DFT results

Crystal, Space group, Theory, Inverse screening length [Å⁻¹]
KAlH4, C2/c, a fit to the RPA's screening (on r2SCAN's bands), 1.16
YBS3, Pna2_1, a fit to the RPA's screening (on r2SCAN's bands), 1.32
(C2H3N)2(Br2), C2/m, a fit to the RPA's screening (on r2SCAN's bands), 1.24
ordered Zn2NI0.5Cl0.5, Pmn2_1, a fit to the RPA's screening (on r2SCAN's bands), 1.29
CsCuO, Cmcm, a fit to the RPA's screening (on r2SCAN's bands), 1.17
Cs2CuSb, Cmcm, a fit to the RPA's screening (on r2SCAN's bands), 1.10
KMnO4, I41/a, a fit to the RPA's screening (on r2SCAN's bands), 1.35
KSrBiF6, P3, a fit to the RPA's screening (on r2SCAN's bands), 1.41
Cs2PSe5, P-1, a fit to the RPA's screening (on r2SCAN's bands), 1.14
MgSe, P4_332, a fit to the RPA's screening (on r2SCAN's bands), 0.98
BiTeCl, P6_3mc, a fit to the RPA's screening (on r2SCAN's bands), 1.15
SrSiF6, F-43m, a fit to the RPA's screening (on r2SCAN's bands), 1.49
perovskite LuGaO3, -, a fit to the RPA's screening (on r2SCAN's bands), 1.51
Rb5NaSe3, Amm2, a fit to the RPA's screening (on r2SCAN's bands), 1.13
MgAl2O(BO3)2, R-3c, a fit to the RPA's screening (on r2SCAN's bands), 1.38
KCdAs, P6_3/mmc, a fit to the RPA's screening (on r2SCAN's bands), 1.10
RbAlH2, Pnma, a fit to the RPA's screening (on r2SCAN's bands), 1.04
CsAgH2, I-42d, a fit to the RPA's screening (on r2SCAN's bands), 1.19
CaCd2AsP, P3m1, a fit to the RPA's screening (on r2SCAN's bands), 1.25
RbSnSb, P6_3mc, a fit to the RPA's screening (on r2SCAN's bands), 1.07
α-NaFeO2-type KBiS2, -, a fit to the RPA's screening (on r2SCAN's bands), 1.19
Na2Ba2OTe2, I4/mmm, a fit to the RPA's screening (on r2SCAN's bands), 1.15
BeCO3, P4_122, a fit to the RPA's screening (on r2SCAN's bands), 1.43
NaCaLuF6, P3, a fit to the RPA's screening (on r2SCAN's bands), 1.52